Simulation summary

crystal	symmetry	case	theory	result	expt.
LuW6Sn6	P6/mmm	-	PET-OMat-S (machine-learned potential)	average volume per atom 20 Å^3/atom	-
SrFCl	P4/nmm, #129	in the BaFCl lattice	PBE0@PBE	calculated VBM–CBM gap 7.1 eV	-
wurtzite AlSb	P6$_3$mc, #186	-	GW (G0W0@PBE)	calculated VBM–CBM gap 1.6 eV	AlSb (cubic, F-43m): band gap 1.62 eV (298 K)
TaCd3	Pm-3m	-1% biaxial strain in the (001) plane	PBE	average volume per atom 20 Å^3/atom	-